## RuNiAl2 in P4/mmm, No. 123
MACE-MPA-0 (machine-learned potential) results
formation enthalpy: -0.72 eV atom⁻¹

## hexagonal magnesium diboride, under 9 GPa
PW91 results
product of resistivity and electron mean free path in the ab plane: 8.305 10⁻¹⁶ Ω m²
ρλ figure of merit for c-axis transport: 9.821 10⁻¹⁶ Ω m²

## tetragonal barium carbide in I4/mmm, No. 139
r²SCAN results
calculated E_gap: 1.95 eV

## Ta2Nb2Si3Ge in Pm, No. 6, under biaxial strain of +0.75% in the (001) plane
PBEsol results
distance from Ta to its farthest first-shell neighbor: 3.253 Å
(001) out-of-plane strain: -0.796 %